DFT results

Q: What does r2SCAN+rVV10 give for ZrO<sub>2</sub>:Sn (Pca2₁, Sn on 6.25% of cation sites) (biaxially strained (+2%) (111) film, one Zr<sub>30</sub>Sn<sub>2</sub>O<sub>64</sub> special quasi-random supercell, monodomain state, direction 1 the long axis and direction 3 the polar axis, with P measured from fluorite)?
A: The clamped-ion piezoelectric constant e33 is 0.60 C/m², the internal-strain part of the piezoelectric constant e33 is -2.66 C/m² and the clamped-ion elastic constant C33 is 412 GPa.